the wet-etch step in which HF in water breaks the Ge-Si bond of the SiGe cluster model Ge(SiH₃)(OH)₂-SiH₃ (direct mechanism with no adduct intermediate, 2 additional explicit waters, etchant concentration 1 mol/L) was studied in ωB97M-V/SMD//B3LYP-D4 (remark: this method missed its lab check; the change with temperature is unreliable; ωB97M-V's barriers for Ge and SiGe are far above those from measured etch rates), where its Gibbs energy barrier at 80 °C (largest rise from the reactants or any minimum reached first) equals 167.7 kJ/mol and its log10 of the Eyring rate per bond in s⁻¹ (80 °C, 1 mol/L of etchant) equals -11.9.
Within PBEsol on rescaled r2SCAN geometries, a free-standing (010) slab, 4.96 nm thick, of orthorhombic titanium disilicide (Cmcm) (36 atomic planes, Si termination top and bottom, bulk-truncated d12(Si–Ti) = 1.99 Å, 300 K, I ∥ [100]) (remark: not checked against measurements) is found to have a ballistic conductance per width of 24.4 G₀/nm, a ballistic conductance per cross-sectional area of 0.383 ×10¹⁵ S/m², a ratio to the bulk's ballistic conductance per area of 1.01 and a ratio to the bulk's conductivity (at the same constant relaxation time) of 0.925.
Within PBEsol on rescaled r2SCAN geometries, a free-standing 0.42 nm thick (10-11) film of Re (P63/mmc) (4 atomic layers, both faces Re-terminated and cut 0.35 Å above the next layer) (remark: this method missed its lab check on elements' work functions) is found to have a work function of 4.92 eV.
Within DFT-r2SCAN, an O atom (bonded to 1 In, 1 Ga and 1 Zn; 3.85 Å from the defect) at interstitial H (charge +1; as a hydroxyl; nearest metals In at 2.6 Å, Zn at 2.7 Å, In at 2.8 Å, Zn at 2.9 Å and In at 3.0 Å) in amorphous 1:2:1 indium-gallium-zinc oxide (remark: not checked against measurements; a learned potential made the glass; without the cell's charged background, about 0.2 eV higher per unit of positive charge; with the core hole its sign may differ) is found to have an initial-state O 1s binding-energy shift (relative to its element's mean in the defect-free film) of -0.04 eV and an initial-state O 1s binding-energy shift (relative to the same atom without the defect) of 0.12 eV.
the reaction H2* → 2 H* on Al-terminated Al3Ti(110) precovered with 3.6 N(CH3)2 per nm² (in-plane cell area 1.4 nm²) was studied in r2SCAN+rVV10//rev-vdW-DF2 (remark: the same calculation in rev-vdW-DF2 missed its lab check on clean surfaces' barriers; DFT didn't follow the whole path; the clean surface's value is doubtful), where its energy of the transition state less that on the clean surface, both relative to the gas equals 0.03 eV.
Within DFT-r2SCAN, a Sn–In defect pair (Sn_{Hf}–In_{Hf}) in monoclinic hafnium oxide (defect charge of -1) (remark: such values missed their lab check) is found to have an initial-state O 1s binding-energy shift from the perfect crystal (one atom 1.4 Å from the defect's centre, the lower in value of 2 sorts there) of -0.23 eV, an initial-state O 1s binding-energy shift from the perfect crystal (one atom 1.4 Å from the defect's centre, the higher in value of 2 sorts there) of -0.16 eV, an initial-state O 1s binding-energy shift from the perfect crystal (one atom 2.4 Å from the defect's centre) of -0.21 eV, an initial-state O 1s binding-energy shift from the perfect crystal (one atom 2.5 Å from the defect's centre) of -0.46 eV, an initial-state O 1s binding-energy shift from the perfect crystal (one atom 2.9 Å from the defect's centre, the lower in value of 2 sorts there) of -0.27 eV and an initial-state O 1s binding-energy shift from the perfect crystal (one atom 2.9 Å from the defect's centre, the higher in value of 2 sorts there) of 0.02 eV.
Within HSE06 on r2SCAN geometries, an O atom (bonded to 2 In and 2 Zn at 1.93 to 2.28 Å) in amorphous 5:1:3 indium-gallium-zinc oxide (defect-free, melt-quenched sample 5) (remark: such values missed their lab check; a learned potential made the glass) is found to have a quadrupole coupling C_Q of ¹⁷O of 4.34 MHz.
A Br atom (bonded to Si of the surface; one of 2 alike) of reacted Br2 (split into 2 × Br (on Si)) on Si(100)-(2×1), with one OH and one H on each dimer, and every OH on the same side of the row (coverage 0.85 per nm²) was studied in HSE06 ΔSCF on r2SCAN+rVV10 geometries (remark: not checked against measurements; the surface is metastable, as it has a lower form; other products may be lower), where its core-level Br 3d5/2 binding-energy shift (relative to Br bonded to Br in gaseous Br2) equals -3.47 eV.